Computed values

| Crystal | System | Method | Remark | Result |
|---|---|---|---|---|
| Si(111) terminated with one H per outermost Si atom | etch step (*Si)GeI3 + H(g) → *Si• + GeHI3(g) (H• breaking the last Ge-Si back bond, from the Ge side), 1.15 nm² surface cell | r2SCAN+rVV10 | this method missed its lab check on barriers; its electronic state is in doubt; semilocal DFT tends to lower or remove radicals' barriers | reverse barrier (from the adsorbed products) 1.06 eV; overall barrier (largest rise from any state to a later one, desorption included) 0.38 eV |
| alpha-cristobalite SiO2 (101) surface, single silanol coverage 4.9 /nm² | reaction O-Hf(NEt2)3* → O-HfH(NEt2)2* + EtN=CHMe (β-hydride elimination; following O-H* + Hf(NEt2)4 → O-Hf(NEt2)3* + HNEt2; the grafted Hf is bonded to one O and one OH of the surface), 1.63 nm² surface cell | ωB97M-V//r2SCAN+rVV10 | not checked against measurements; other bonds change too | reverse barrier (from the adsorbed products) 0.33 eV |
| a Si dangling bond (backed by three Si) near the interface of SiO2 on Si0.75Ge0.25(001) strained to Si | 0.8 Å into the Si0.75Ge0.25 from interface 2, total charge +1, reaction: Si-H + H in a bond of the channel → bare Si + H2 | r²SCAN | one path at one site in one model; the same calculation in HSE06 missed its lab check | reverse barrier 0.34 eV |
| O vacancy in the vicinity of the a-In2O3/a-HfO2 interface | 0.7 Å into the amorphous HfO2 from interface 2, total charge 0, reaction: the O vacancy + H2 → 2 H on its cations | r²SCAN | one path at one site in one model; the H2 is bound to the site; more than one step, with one saddle converged; not checked against measurements | reverse barrier 0.97 eV |